DFT results

Calculations on a surface Ir atom (bonded to 9 Ir, and to I of the adsorbate; 1.2 Å below the adsorbate-free surface's top heavy atom) beside intact adsorbed HI on Ir(111), with a quarter layer of O in fcc hollows (2×2) (coverage 0.98 per nm²) with RPBE ΔSCF on r2SCAN+rVV10 geometries (remark: its lab check passed, but had no case like this; at best metastable, as a reacted form is lower) yield a core-level Ir 4f7/2 binding energy (from the Fermi level, calibrated to one measured line) of 60.39 eV and a core-level Ir 4f7/2 binding-energy shift (relative to the substrate's own line) of -0.42 eV.